crystal	symmetry	system	method	remark	result
trigonal Ag2PdY3	P-3m1, no. 164	-	OFR2	-	volume 22.3 Å³/atom
monoclinic Sr2CP2ClBr	Cm, no. 8	-	DFT-HSE06	-	volume 28.5 Å³/atom
monoclinic MgNaRbO2	C2/c, no. 15	-1.5% biaxial strain in the (001) plane	DFT-r2SCAN	-	energy relative to the unstrained cell 2.323 meV/atom; mean in-plane stress, positive in tension -1.593 GPa
tetragonal Rb2NaKSe2	P4mm, no. 99	-	DFT-r2SCAN	-	volume 36.3 Å³/atom
cubic InSr3O	Pm-3m, no. 221	on the lattice of Ba3InO	LDA+U	-	density of states within about 0.2 eV of the Fermi level 0.928 states/eV per atom
LaPO3	R3m	-	PET-OMAD-S (machine-learned potential)	-	lowest optical phonon at the zone centre (negative if imaginary) 149.0 cm⁻¹
hexagonal BP	P63/mmc, no. 194	at 2 GPa	GFN1-xTB (tight binding)	doubtful: it relaxed to a cell whose proportions differ from the given one's by over 8%	lowest optical phonon at the zone centre (negative if imaginary) -310.8 cm⁻¹
cubic Ni2Mo	Fd-3m, no. 227	on the lattice of NbNi2	DFT-r2SCAN	without LO-TO splitting	top optical phonon 382 cm-1
tetragonal CuAgCoTi	P4mm, no. 99	-	PET-OMat-S (machine-learned potential)	-	elastic constant C44 62.80 GPa; Poisson's ratio (Hill average) 0.369
tetragonal AuSbO4	I-4, no. 82	-	PET-MAD-S 1.6 (machine-learned potential)	-	volume 15.1 Å³/atom
orthorhombic SnAl2O5	Cmcm, no. 63	-	DFT-PBEsol	-	volume 11.0 Å³/atom
trigonal Zn2HgBe3Te6	P3m1, no. 156	-	DD-r2SCANH	-	theoretical smallest direct gap 1.954 eV